When (2,4-dimethylpentadienyl)(ethylcyclopentadienyl)ruthenium adsorbed on a full inhibitor layer of butanal (bound by butanal → C4H7O* + ½ H2; 3.8 per nm²), less one molecule per cell, on Ru(0001) (clean surface) (1.57 nm² cell, gas at 10 Pa) is calculated with transition-state theory on optB88-vdW//r²SCAN+rVV10 (remark: not checked against measurements; with estimated vibrations), the log10 θeq of the intact molecule at 250 °C, neglecting reactions is -6.5. When bis(ethylbenzene)molybdenum adsorbed on a full inhibitor layer of butanethiol (bound by BuSH → C4H9S* + ½ H2; 5.9 per nm²) on Mo(110) (clean surface) (1.54 nm² cell, gas at 10 Pa) is calculated with transition-state theory on r²SCAN+rVV10 (remark: not checked against measurements; a structure isn't fully relaxed; with estimated vibrations), the log10 θeq of the intact molecule at 250 °C, neglecting reactions is -10.9. We ran transition-state theory on rev-vdW-DF2//r²SCAN+rVV10 on HfCl4 adsorbed on a full inhibitor layer of acetylacetone (enol) (bound by Hacac → C5H7O2* + ½ H2; 2.7 per nm²) on Cu(111) (clean surface) (1.48 nm² cell, gas at 10 Pa) (remark: not checked against measurements; the inhibitors move aside, over an unknown barrier; with estimated vibrations) and found that its log10 θeq of the intact molecule at 250 °C, neglecting reactions is 0.0. When Mo(CO)6 adsorbed on a full inhibitor layer of butylamine (bound by BuNH2 + OH* → C4H10N* + H2O; 3.6 per nm²) on amorphous Al2O3 film surface with an areal OH density of 7.2/nm² (1.11 nm² cell, gas at 10 Pa) is calculated with transition-state theory on rev-vdW-DF2//r²SCAN+rVV10 (remark: not checked against measurements; one patch of a glass that a learned potential made; the slab has a lower form; with estimated vibrations), the log10 θeq of the intact molecule at 250 °C, neglecting reactions is -10.4.